Relaxed structures from a DFT study of an O vacancy near the interface of Al-doped HfO2/SiO2 on Si(001)

They can include metastable forms and reference structures, such as a clean host or a free molecule. Learned potentials proposed many of the starting structures, and made any amorphous part.

A reaction's end (Al4H5Hf30O129Si122, charge +1), relaxed in r2SCAN:
290
Lattice="10.8885 0 0 0 10.8885 0 1.0586 -0.7859 38.2747" pbc="T T T"
O 2.986 2.784 0.124
Si 9.408 9.178 0.304
Si 1.961 1.544 0.388
Si 9.956 4.237 0.46
Si 1.221 6.489 0.525
Si 7.259 6.911 0.543
Si 6.464 0.755 0.563
Si 4.818 9.923 0.635
Si 4.105 3.837 0.658
Si 0.227 2.594 1.663
Si 8.318 10.76 1.701
Si 8.41 5.35 1.836
Si 2.871 5.413 1.836
Si 0.104 8.112 1.751
Si 5.689 8.107 1.818
Si 2.991 10.833 1.773
Si 5.641 2.568 1.851
Si 9.719 1.258 3.031
Si 1.535 3.963 3.144
Si 7.02 3.975 3.138
Si 4.273 6.766 3.141
Si 1.555 9.456 3.058
Si 9.711 6.745 3.209
Si 7.053 9.415 3.211
Si 4.257 1.28 3.25
Si 0.193 -0.079 4.434
Si 8.392 2.617 4.47
Si 0.195 5.346 4.509
Si 5.638 5.362 4.474
Si 2.898 8.113 4.484
Si 5.651 10.785 4.539
Si 2.889 2.65 4.555
Si 8.365 8.068 4.587
Si 1.562 6.721 5.849
Si 1.521 1.266 5.869
Si 7.017 1.282 5.857
Si 4.281 4.018 5.859
Si 9.714 3.99 5.868
Si 6.974 6.701 5.896
Si 4.258 9.44 5.885
Si 9.75 9.459 5.857
Si 2.893 -0.083 7.24
Si 8.372 -0.082 7.207
Si 5.639 2.645 7.207
Si 11.066 2.632 7.238
Si 8.347 5.341 7.244
Si 2.926 5.373 7.213
Si 5.611 8.071 7.247
Si 11.081 8.076 7.211
Si 4.275 1.293 8.582
Si 9.7 1.266 8.593
Si 1.566 4.008 8.569
Si 6.978 3.986 8.602
Si 4.256 6.709 8.612
Si 9.712 6.731 8.592
Si 1.527 9.428 8.59
Si 7.001 9.457 8.568
Si 5.652 -0.065 9.936
Si 11.04 -0.11 9.949
Si 2.91 2.65 9.95
Si 8.328 2.607 9.948
Si 11.101 5.369 9.931
Si 2.881 8.073 9.945
Si 5.622 5.349 9.965
Si 8.335 8.1 9.952
Si 9.722 3.979 11.231
Si 4.268 9.446 11.241
Si 1.531 1.254 11.266
Si 4.271 3.993 11.344
Si 1.542 6.729 11.345
Si 6.963 6.746 11.309
Si 6.992 1.27 11.369
Si 9.667 9.457 11.359
Si 2.931 -0.089 12.593
Si 11.032 2.594 12.602
Si 8.394 5.363 12.561
Si 5.634 2.641 12.727
Si 2.932 5.379 12.702
Si 5.551 8.107 12.663
Si 11.04 8.092 12.694
Si 8.305 -0.099 12.79
Si 1.526 3.96 13.914
Si 4.249 1.239 14.035
Si 7.022 4.092 13.979
Si 9.673 6.709 14.022
Si 1.579 9.451 13.975
Si 9.696 1.301 14.106
Si 4.249 6.743 14.134
Si 6.871 9.419 14.123
Si 10.883 5.099 15.237
Si 6.16 5.886 15.238
Si 7.846 7.593 15.21
Si 0.549 0.202 15.265
Si 2.69 2.459 15.268
Si 8.581 3.004 15.33
Si 2.988 8.272 15.458
Si 5.21 10.504 15.46
O 1.589 1.349 15.8
O 9.752 4.053 15.783
O 4.107 9.374 15.932
H 3.294 3.106 16.462
O 0.797 5.565 16.581
H 8.177 7.91 16.622
O 11.058 10.305 16.662
O 7.873 2.617 16.761
O 5.945 5.455 16.812
O 2.244 7.72 16.839
O 5.644 0.313 16.871
Si 1.16 6.761 17.582
O 9.873 1.4 17.931
O 10.669 7.517 17.979
Si 10.503 -0.069 18.062
Si 8.404 2.037 18.165
Si 5.506 5.501 18.34
Si 6.014 0.112 18.43
O 3.981 4.969 18.432
O 9.412 9.755 18.584
O 7.389 0.92 18.679
O 6.279 9.436 18.726
O 1.728 6.114 18.976
O 5.623 6.962 19.013
Si 9.661 8.215 19.022
O 8.177 7.588 19.109
O 6.384 4.481 19.216
O 0.758 -0.023 19.256
O 8.562 3.115 19.368
O 4.917 0.702 19.472
Si 2.829 5.078 19.535
Si 6.67 8.092 19.515
O 2.211 3.58 19.87
Si 7.54 4.033 20.211
O 10.374 8.223 20.481
O 8.421 5.306 20.741
Si 11.275 0.26 20.785
O 9.756 0.827 20.918
H 1.301 1.529 20.98
O 3.431 5.526 20.983
O 6.576 8.276 21.116
O 6.989 0.193 21.308
Si 2.146 2.87 21.307
Hf 5.023 0.818 21.437
O 6.841 3.275 21.479
Si 8.46 0.476 21.833
O 3.485 2.253 21.928
O 0.828 10.156 21.937
Si 8.972 5.822 22.15
O 3.912 10.305 22.119
O 1.994 7.809 22.207
O 1.157 3.507 22.349
O 10.619 5.873 22.297
Hf 10.882 8.24 22.351
O 8.748 7.392 22.534
Al 7.509 8.669 22.496
O 8.897 9.917 22.594
Hf 3.246 6.449 22.687
O 8.329 1.485 23.107
O 8.273 4.855 23.258
O 5.553 1.499 23.379
Al 11.454 4.752 23.407
O 4.375 7.837 23.434
Hf 6.94 3 23.465
Hf 2.898 9.484 23.57
O 1.995 5.649 24.04
O 6.934 9.062 24.11
O 0.899 8.873 24.219
O 5.168 3.815 24.359
Hf 3.916 2.073 24.525
O 2.669 0.429 24.562
O 10.421 0.843 24.641
Hf 8.717 -0.114 24.656
O 10.458 4.034 24.668
O 10.161 6.703 24.89
O 2.292 3.248 24.95
Hf 8.762 5.347 25.263
O 6.927 6.289 25.27
Hf 5.596 8.028 25.252
O 7.591 3.574 25.374
O 3.957 9.342 25.39
Hf 11.321 2.325 25.499
O 7.624 0.994 25.748
O 4.29 6.286 25.721
Hf 2.526 5.096 26.04
Hf 11.013 8.165 25.951
O 9.399 9.468 26.017
Hf 5.733 4.782 26.133
O 4.381 1.445 26.368
Hf 2.971 -0.179 26.69
O 1.546 1.371 26.885
O 3.96 4.071 26.99
O 1.384 6.686 26.953
Hf 8.136 2.316 27.13
O 1.017 4.187 27.144
O 6.402 8.558 27.058
O 1.502 9.284 27.097
O 10.124 2.292 27.194
O 8.844 4.746 27.254
O 9.776 7.436 27.533
O 6.325 3.279 27.564
O 6.188 5.881 27.886
Hf 8.664 9.179 27.971
Hf 10.547 5.583 28.102
O 8.045 0.318 28.25
O 3.891 9.065 28.18
Hf 4.482 2.427 28.32
O 3.145 0.775 28.571
Hf 1.049 2.52 28.557
Hf 2.078 7.976 28.62
Hf 5.658 7.685 28.746
O 3.625 6.601 28.984
O 10.217 9.645 29.093
O 2.797 3.311 29.217
Hf 7.108 4.697 29.212
O 5.496 0.909 29.411
O 8.014 2.808 29.369
O 7.655 8.204 29.371
O 10.924 4.059 29.524
O 11.622 6.636 29.602
O 5.259 3.878 29.825
O 8.951 5.705 29.814
Hf 3.908 -0.569 29.882
Hf 7.474 1.029 29.998
O 1.94 9.436 30.082
Hf 3.631 5.022 30.215
O 11.708 1.405 30.28
O 6.469 6.285 30.455
O 5.088 8.681 30.474
Hf 10.938 -0.532 30.745
Al 8.109 7.056 30.779
O 8.967 0.141 31.066
Hf 10.96 5.341 31.113
O 2.004 4.89 31.439
O 3.86 -0.025 31.752
O 6.612 0.355 31.787
O 4.066 6.17 31.787
Al 1.216 2.117 31.899
O 7.505 8.243 32.013
O 9.478 6.59 32.087
O 10.907 3.433 32.319
Hf 5.453 7.64 32.281
O 10.099 9.141 32.262
O 0.94 7.06 32.533
Si 5.191 0.063 32.626
O 11.464 0.592 32.626
O 2.749 2.463 32.613
Hf 7.977 10.035 32.747
Si 10.386 7.681 32.945
O 7.268 3.459 33.129
O 6.278 6.069 33.224
O 5.704 9.528 33.206
Hf 2.59 6.034 33.252
O 3.553 8.016 33.362
O 5.136 1.429 33.455
O 4.661 3.959 33.489
O 9.159 1.402 33.556
Si 3.936 2.504 33.692
Si 6.177 4.565 33.746
Si 10.681 0.906 34.025
Si 10.971 3.696 33.998
Si 8.296 2.718 34.175
O 1.074 4.909 34.158
O 9.433 3.842 34.511
O 10.122 7.951 34.533
O 3.499 -0.427 34.648
O 11.419 2.229 34.608
O 7.625 -0.463 34.669
Si 3.217 8.875 34.718
O 10.644 -0.365 34.993
O 3.478 5.872 35.007
O 1.631 8.645 34.962
O 3.513 2.128 35.222
O 6.572 4.566 35.294
O 7.515 2.052 35.408
Si 11.025 8.996 35.458
Si 7.088 0.53 35.842
Si 3.885 0.653 35.838
O 4.039 8.229 35.944
O 5.477 0.487 36.125
Si 3.904 6.651 36.343
Si 6.365 4.946 36.831
O 5.309 6.157 36.955
O 10.886 8.886 37.047
O 2.907 0.253 37.079
O 7.848 0.229 37.234
H 10.357 2.905 37.516
O 7.76 5.417 37.458
O 2.792 6.518 37.489
H 5.615 8.832 37.488
O 5.84 3.627 37.572
O 1.241 4.565 38.239
O 9.377 7.229 38.247

A reaction's end (Al4H5Hf30O129Si122, charge +1), relaxed in r2SCAN:
290
Lattice="10.8885 0 0 0 10.8885 0 1.0586 -0.7859 38.2747" pbc="T T T"
O 2.986 2.785 0.13
Si 9.41 9.178 0.3
Si 1.963 1.542 0.387
Si 9.955 4.236 0.459
Si 1.222 6.488 0.523
Si 7.261 6.91 0.544
Si 6.466 0.754 0.564
Si 4.819 9.922 0.634
Si 4.107 3.836 0.658
Si 0.227 2.592 1.661
Si 0.105 8.112 1.749
Si 8.319 10.758 1.7
Si 8.411 5.349 1.837
Si 2.873 5.413 1.835
Si 5.689 8.107 1.817
Si 2.992 10.832 1.774
Si 5.642 2.567 1.852
Si 9.719 1.257 3.03
Si 1.536 3.962 3.142
Si 7.02 3.975 3.138
Si 4.273 6.765 3.14
Si 1.555 9.455 3.057
Si 9.712 6.746 3.207
Si 7.053 9.414 3.209
Si 4.257 1.28 3.25
Si 0.193 -0.08 4.434
Si 8.391 2.616 4.468
Si 0.195 5.345 4.506
Si 5.638 5.361 4.473
Si 2.897 8.112 4.483
Si 5.651 10.784 4.538
Si 2.888 2.649 4.553
Si 8.365 8.067 4.585
Si 1.561 6.72 5.847
Si 1.52 1.266 5.868
Si 7.016 1.282 5.855
Si 4.28 4.018 5.857
Si 9.714 3.99 5.866
Si 6.973 6.701 5.895
Si 4.258 9.44 5.883
Si 9.748 9.458 5.856
Si 2.893 -0.083 7.238
Si 8.37 -0.082 7.206
Si 5.637 2.644 7.205
Si 11.064 2.632 7.237
Si 8.346 5.34 7.242
Si 2.924 5.372 7.212
Si 5.61 8.071 7.246
Si 11.08 8.074 7.209
Si 4.273 1.292 8.581
Si 9.698 1.266 8.591
Si 1.563 4.008 8.569
Si 6.976 3.985 8.598
Si 4.253 6.71 8.609
Si 9.711 6.73 8.591
Si 1.524 9.428 8.585
Si 6.998 9.458 8.568
Si 5.649 -0.065 9.938
Si 11.038 -0.112 9.945
Si 2.906 2.647 9.948
Si 8.325 2.606 9.944
Si 11.099 5.369 9.933
Si 2.878 8.076 9.942
Si 8.335 8.101 9.949
Si 5.62 5.349 9.959
Si 9.719 3.975 11.23
Si 4.26 9.448 11.243
Si 1.527 1.248 11.264
Si 4.269 3.993 11.336
Si 1.538 6.735 11.343
Si 6.96 6.748 11.301
Si 6.992 1.27 11.37
Si 9.665 9.458 11.359
Si 2.92 -0.091 12.601
Si 11.024 2.581 12.6
Si 8.388 5.364 12.552
Si 5.63 2.642 12.721
Si 2.932 5.382 12.691
Si 5.55 8.108 12.657
Si 11.04 8.099 12.699
Si 8.305 -0.1 12.793
Si 1.521 3.961 13.889
Si 4.249 1.238 14.033
Si 7.016 4.095 13.969
Si 9.664 6.712 14.012
Si 1.57 9.456 13.999
Si 9.695 1.291 14.121
Si 4.25 6.743 14.125
Si 6.867 9.419 14.119
Si 2.687 2.47 15.248
Si 10.872 5.091 15.209
Si 6.155 5.884 15.234
Si 7.841 7.593 15.205
Si 0.549 0.207 15.309
Si 8.569 3.002 15.318
Si 2.997 8.267 15.456
Si 5.211 10.506 15.462
O 1.586 1.376 15.815
O 9.749 4.046 15.769
O 4.11 9.373 15.935
H 3.28 3.124 16.451
O 0.803 5.543 16.551
H 8.177 7.915 16.613
O 7.846 2.636 16.745
O 11.1 10.338 16.728
O 5.921 5.451 16.807
O 2.268 7.69 16.839
O 5.64 0.326 16.867
Si 1.148 6.75 17.544
O 9.852 1.43 17.899
O 10.667 7.525 17.91
Si 10.545 -0.004 18.128
Si 8.39 2.068 18.151
Si 5.512 5.514 18.341
Si 6.01 0.132 18.43
O 3.982 4.946 18.441
O 7.375 0.958 18.678
O 6.289 9.456 18.715
O 9.489 9.788 18.66
O 1.686 6.053 18.941
H 2.095 2.914 18.951
O 5.613 6.985 18.994
O 8.184 7.612 19.037
Si 9.683 8.215 18.992
O 6.39 4.52 19.234
O 0.8 0.198 19.285
O 8.573 3.174 19.325
O 4.899 0.704 19.461
Si 2.815 5.076 19.515
Si 6.688 8.106 19.488
O 2.175 3.445 19.762
Si 7.571 4.074 20.21
O 10.407 8.11 20.431
O 8.446 5.351 20.741
Si 11.406 0.573 20.85
O 9.787 0.955 20.954
O 3.335 5.411 20.982
O 6.626 8.271 21.09
O 7.018 0.219 21.294
Si 1.92 2.461 21.334
Hf 5.019 0.773 21.443
O 6.885 3.294 21.464
Si 8.494 0.518 21.819
O 3.411 2.117 21.85
O 0.815 10.237 21.871
O 3.981 10.213 22.137
Si 9.01 5.844 22.163
O 2.011 7.854 22.172
O 1.173 3.507 22.252
O 10.638 5.843 22.333
Hf 10.91 8.393 22.272
Al 7.551 8.678 22.475
O 8.934 9.932 22.548
O 8.805 7.42 22.56
Hf 3.191 6.436 22.656
O 8.305 1.473 23.138
O 8.26 4.873 23.245
O 5.53 1.519 23.346
Hf 6.937 3.01 23.446
Al 11.475 4.684 23.379
O 4.368 7.753 23.449
Hf 2.932 9.455 23.593
O 1.997 5.627 24.029
O 6.958 9.062 24.088
O 0.908 8.842 24.211
O 5.169 3.811 24.361
Hf 3.916 2.072 24.537
Hf 8.688 -0.144 24.647
O 2.691 0.404 24.56
O 10.413 0.795 24.645
O 10.449 3.961 24.618
O 2.274 3.227 24.919
O 10.208 6.595 25.067
Hf 5.625 7.993 25.245
Hf 8.769 5.281 25.253
O 6.938 6.261 25.267
O 7.597 3.521 25.368
O 3.988 9.317 25.391
Hf 11.308 2.283 25.493
O 7.614 0.938 25.776
O 4.303 6.279 25.76
Hf 2.527 5.091 26.033
Hf 11.032 8.166 25.959
O 9.391 9.432 26.003
Hf 5.733 4.771 26.14
O 4.396 1.431 26.367
Hf 2.993 -0.192 26.697
O 1.561 1.363 26.884
O 3.953 4.041 26.97
O 1.43 6.687 26.965
O 6.413 8.54 27.046
Hf 8.127 2.276 27.139
O 1.012 4.185 27.124
O 1.52 9.28 27.098
O 10.119 2.278 27.187
O 8.833 4.75 27.267
O 6.33 3.266 27.565
O 9.843 7.487 27.61
O 6.194 5.873 27.887
Hf 8.687 9.188 27.976
Hf 10.549 5.595 28.081
O 3.908 9.065 28.181
O 8.041 0.324 28.267
Hf 4.489 2.421 28.326
Hf 1.05 2.526 28.547
O 3.162 0.766 28.57
Hf 2.097 7.963 28.621
Hf 5.671 7.681 28.742
O 3.648 6.6 28.992
O 10.229 9.717 29.084
O 2.802 3.312 29.209
Hf 7.13 4.696 29.205
O 5.502 0.911 29.428
O 8.02 2.806 29.379
O 7.669 8.21 29.368
O 10.929 4.065 29.508
O 11.649 6.625 29.604
O 5.267 3.877 29.82
O 8.965 5.71 29.81
Hf 3.918 -0.575 29.89
Hf 7.48 1.032 30.019
O 1.949 9.435 30.084
Hf 3.64 5.017 30.215
O 11.723 1.419 30.28
O 6.485 6.284 30.452
O 5.1 8.677 30.474
Hf 10.958 -0.519 30.746
Al 8.121 7.059 30.774
O 8.974 0.146 31.084
Hf 10.97 5.343 31.099
O 2.013 4.879 31.442
O 3.867 -0.035 31.762
O 6.618 0.346 31.8
O 4.077 6.163 31.79
Al 1.227 2.129 31.899
O 7.516 8.242 32.013
O 9.491 6.591 32.081
O 10.914 3.437 32.324
Hf 5.464 7.635 32.279
O 10.116 9.141 32.257
O 0.953 7.056 32.533
Si 5.198 0.051 32.637
O 11.476 0.602 32.628
O 2.761 2.461 32.617
Hf 7.992 10.031 32.75
Si 10.4 7.681 32.938
O 7.279 3.455 33.133
O 6.291 6.065 33.223
O 5.71 9.516 33.216
Hf 2.599 6.027 33.251
O 3.56 8.009 33.363
O 5.144 1.42 33.465
O 4.673 3.953 33.492
O 9.17 1.404 33.565
Si 3.947 2.499 33.696
Si 6.188 4.562 33.746
Si 10.694 0.911 34.026
Si 10.979 3.7 34.001
Si 8.307 2.718 34.182
O 1.085 4.909 34.168
O 9.442 3.844 34.519
O 10.131 7.954 34.527
O 11.428 2.234 34.615
O 7.634 -0.464 34.673
O 3.508 -0.432 34.652
Si 3.226 8.869 34.719
O 10.659 -0.363 34.992
O 3.49 5.865 35.008
O 1.64 8.641 34.968
O 3.52 2.125 35.226
O 6.579 4.566 35.296
O 7.522 2.053 35.413
Si 11.034 8.996 35.453
Si 7.095 0.531 35.843
Si 3.893 0.65 35.838
O 4.047 8.223 35.946
O 5.484 0.485 36.133
Si 3.911 6.646 36.343
Si 6.369 4.942 36.832
O 5.312 6.152 36.964
O 10.887 8.885 37.044
O 2.914 0.25 37.081
O 7.854 0.229 37.237
H 10.355 2.905 37.516
O 7.763 5.412 37.462
O 2.795 6.515 37.487
H 5.615 8.831 37.488
O 5.845 3.623 37.573
O 1.241 4.564 38.24
O 9.378 7.228 38.249

A reaction's end (Al4H5Hf30O129Si122, charge +1), relaxed in r2SCAN:
290
Lattice="10.8885 0 0 0 10.8885 0 1.0586 -0.7859 38.2747" pbc="T T T"
O 2.985 2.775 0.118
Si 9.394 9.166 0.279
Si 1.957 1.536 0.379
Si 6.449 0.743 0.537
Si 9.95 4.223 0.468
Si 1.213 6.48 0.524
Si 7.24 6.896 0.526
Si 4.101 3.832 0.65
Si 4.804 9.906 0.633
Si 0.227 2.583 1.671
Si 0.094 8.107 1.744
Si 8.309 10.752 1.683
Si 5.638 2.558 1.841
Si 8.395 5.339 1.831
Si 2.869 5.405 1.837
Si 5.684 8.095 1.82
Si 2.983 10.825 1.774
Si 9.714 1.241 3.033
Si 7.016 3.959 3.143
Si 1.549 9.444 3.063
Si 4.256 1.271 3.25
Si 1.537 3.953 3.153
Si 9.703 6.736 3.206
Si 4.271 6.752 3.151
Si 7.052 9.406 3.208
Si 0.19 10.795 4.446
Si 8.391 2.603 4.479
Si 0.192 5.338 4.516
Si 5.638 5.347 4.487
Si 2.896 8.101 4.495
Si 5.651 10.776 4.545
Si 2.892 2.639 4.566
Si 8.364 8.059 4.594
Si 1.524 1.253 5.884
Si 7.019 1.267 5.873
Si 4.284 4.003 5.879
Si 9.717 3.977 5.882
Si 1.562 6.709 5.867
Si 6.977 6.688 5.911
Si 4.261 9.428 5.899
Si 9.751 9.444 5.875
Si 8.375 -0.097 7.231
Si 5.645 2.631 7.232
Si 2.928 5.359 7.238
Si 11.085 8.065 7.237
Si 2.898 -0.095 7.26
Si 11.072 2.62 7.259
Si 8.352 5.328 7.265
Si 5.614 8.058 7.268
Si 4.282 1.276 8.612
Si 9.707 1.253 8.62
Si 1.572 3.991 8.601
Si 6.989 3.97 8.631
Si 4.263 6.694 8.639
Si 9.719 6.715 8.622
Si 1.534 9.417 8.62
Si 7.008 9.438 8.599
Si 5.662 -0.081 9.971
Si 11.048 -0.119 9.984
Si 2.921 2.634 9.987
Si 8.342 2.593 9.986
Si 5.635 5.335 9.997
Si 11.107 5.353 9.969
Si 2.889 8.057 9.978
Si 8.344 8.082 9.991
Si 1.538 1.244 11.312
Si 9.733 3.965 11.283
Si 4.281 9.425 11.278
Si 7.008 1.252 11.409
Si 4.29 3.978 11.382
Si 1.55 6.712 11.385
Si 6.98 6.72 11.357
Si 9.679 9.443 11.398
Si 2.938 -0.114 12.627
Si 8.409 5.341 12.633
Si 11.051 2.592 12.665
Si 2.95 5.364 12.742
Si 5.567 8.084 12.706
Si 11.046 8.074 12.74
Si 8.321 -0.116 12.84
Si 5.658 2.627 12.772
Si 1.553 3.963 13.982
Si 1.595 9.423 14.021
Si 4.263 1.217 14.057
Si 7.044 4.061 14.062
Si 9.691 6.695 14.094
Si 9.716 1.285 14.164
Si 4.267 6.721 14.181
Si 6.89 9.386 14.17
Si 0.577 0.183 15.31
Si 2.724 2.441 15.309
Si 10.931 5.112 15.334
Si 6.158 5.849 15.317
Si 7.853 7.563 15.291
Si 8.629 2.989 15.418
Si 3 8.241 15.516
Si 5.219 10.48 15.478
O 1.618 1.333 15.837
O 9.8 4.048 15.835
O 4.117 9.355 15.961
H 3.338 3.075 16.505
O 0.806 5.568 16.709
H 8.196 7.89 16.701
O 11.104 10.287 16.712
O 5.643 0.303 16.883
O 7.986 2.62 16.885
O 5.879 5.397 16.877
O 2.283 7.697 16.915
Si 1.213 6.757 17.712
O 10.024 1.404 18.05
Si 10.647 -0.079 18.146
O 10.743 7.523 18.148
Si 8.503 1.932 18.244
Si 6.093 0.041 18.41
Si 5.545 5.406 18.434
O 7.554 0.696 18.567
O 4.004 4.973 18.641
O 6.251 9.34 18.675
O 9.56 9.777 18.725
O 1.795 6.152 19.12
O 5.802 6.831 19.132
O 6.378 4.262 19.205
Si 9.78 8.253 19.216
O 0.976 -0.081 19.274
O 8.283 7.651 19.29
O 5.112 0.755 19.494
O 8.509 2.874 19.573
Si 6.726 8.084 19.571
Si 2.877 5.143 19.761
O 2.226 3.665 20.112
Si 7.451 3.849 20.305
O 10.503 8.309 20.668
Si 0.645 0.143 20.825
O 8.284 5.167 20.78
O 10.02 0.714 20.952
H 1.531 1.483 20.975
O 6.532 8.4 21.136
O 3.477 5.598 21.213
O 7.182 0.204 21.28
Hf 5.269 0.992 21.442
Si 2.148 2.844 21.486
O 6.706 3.119 21.58
Si 8.665 0.469 21.796
O 1.183 10.14 22.008
O 4.072 -0.376 22.098
O 3.542 2.357 22.14
Si 8.886 5.793 22.121
O 10.553 5.803 22.187
O 8.652 7.37 22.409
O 2.054 7.735 22.444
O 1.044 3.339 22.515
Al 7.546 8.752 22.465
Hf 10.902 8.048 22.589
O 9.006 9.93 22.656
O 8.531 1.552 22.999
Hf 3.407 6.436 22.98
O 8.281 4.901 23.332
O 4.498 8.03 23.322
Al 11.364 4.755 23.372
Hf 2.918 9.585 23.368
O 5.692 1.441 23.479
Hf 7.08 2.921 23.639
O 1.877 5.624 24.041
O 6.99 9.204 24.093
O 5.229 3.778 24.343
O 0.901 9.014 24.261
Hf 3.943 2.077 24.403
O 2.674 0.473 24.505
O 10.17 7.007 24.465
Hf 8.797 0.009 24.613
O 10.508 0.893 24.613
O 10.435 4.217 24.787
O 2.335 3.267 24.973
Hf 5.61 8.194 25.128
O 6.896 6.458 25.243
Hf 8.778 5.659 25.341
O 4.192 6.244 25.292
O 3.944 9.392 25.338
O 7.577 3.886 25.425
O 7.712 1.39 25.468
Hf 11.346 2.415 25.462
Hf 10.996 8.242 25.895
Hf 5.703 4.866 26.03
Hf 2.461 5.097 25.991
O 9.39 9.561 26.012
O 4.346 1.488 26.329
Hf 2.947 -0.137 26.583
O 1.522 1.397 26.813
O 1.296 6.715 26.897
O 3.954 4.215 26.975
O 9.523 7.094 27.001
O 6.416 8.658 27.03
Hf 8.172 2.573 27.057
O 1 4.183 27.139
O 1.481 9.311 27.062
O 10.137 2.287 27.178
O 8.792 4.654 27.319
O 6.266 3.329 27.493
O 6.139 5.947 27.808
Hf 8.484 9.231 27.851
O 7.958 0.284 28.121
Hf 10.531 5.542 28.064
O 3.871 9.069 28.131
Hf 4.448 2.463 28.231
O 3.072 0.807 28.516
Hf 1.044 2.474 28.52
Hf 2.037 7.992 28.563
Hf 5.62 7.731 28.705
O 3.578 6.619 28.92
O 10.137 9.441 28.978
Hf 7.06 4.735 29.136
O 2.771 3.325 29.167
O 5.441 0.923 29.323
O 7.961 2.818 29.29
O 7.626 8.193 29.311
O 10.893 4.028 29.495
O 11.533 6.648 29.516
Hf 3.843 -0.544 29.805
O 5.233 3.905 29.767
O 8.913 5.718 29.763
Hf 7.409 1.03 29.879
O 1.883 9.436 30.015
Hf 3.6 5.036 30.148
O 11.646 1.345 30.211
O 6.422 6.306 30.398
O 5.046 8.706 30.429
Hf 10.835 -0.598 30.623
Al 8.076 7.06 30.73
O 8.905 0.103 30.92
Hf 10.917 5.312 31.071
O 1.965 4.914 31.368
O 3.818 0.002 31.675
O 6.577 0.401 31.705
O 4.022 6.183 31.731
Al 1.166 2.053 31.837
O 9.438 6.573 32.045
O 7.463 8.24 31.964
O 10.872 3.396 32.238
Hf 5.413 7.642 32.23
O 10.034 9.126 32.189
Si 5.153 0.093 32.539
O 11.399 0.533 32.546
O 0.904 7.072 32.479
O 2.685 2.447 32.568
Hf 7.912 10.047 32.683
Si 10.342 7.675 32.891
O 7.207 3.445 33.087
O 5.677 9.561 33.117
Hf 2.55 6.04 33.2
O 6.221 6.061 33.184
O 3.532 8.019 33.327
O 5.084 1.437 33.399
O 9.101 1.367 33.468
O 4.598 3.961 33.455
Si 3.876 2.5 33.648
Si 6.124 4.557 33.713
Si 10.626 0.865 33.946
Si 10.933 3.662 33.915
Si 8.249 2.692 34.109
O 1.026 4.886 34.066
O 9.396 3.81 34.427
O 11.371 2.191 34.518
O 10.084 7.944 34.479
O 7.587 -0.483 34.617
O 3.458 -0.434 34.621
Si 3.179 8.869 34.688
O 10.595 -0.383 34.943
O 1.591 8.634 34.919
O 3.404 5.879 34.972
O 3.468 2.118 35.181
O 6.534 4.549 35.26
O 7.497 2.026 35.358
Si 10.984 8.98 35.416
Si 7.058 0.509 35.801
Si 3.851 0.648 35.805
O 3.996 8.221 35.917
O 5.447 0.483 36.076
Si 3.86 6.641 36.311
Si 6.337 4.94 36.799
O 5.272 6.144 36.9
O 10.849 8.867 37.006
O 2.894 0.256 37.065
O 7.81 0.206 37.197
O 7.726 5.425 37.431
H 10.358 2.886 37.522
O 2.769 6.502 37.475
H 5.589 8.807 37.488
O 5.824 3.625 37.556
O 1.235 4.551 38.246
O 9.367 7.209 38.236
